| compound | space group | method | net magnetization [μB per atom] |
|---|---|---|---|
| B2P2O7F2 | P-3 | DFT-r2SCAN | 0.00 |
| SnAsTe3 | P2_1/m | DFT-r2SCAN | 0.00 |
| Cu3NiPd2O6 | Pmmm | DFT-r2SCAN | 0.00 |
| hollandite TiO2 | I4/m | r²SCAN+U | 0.00 |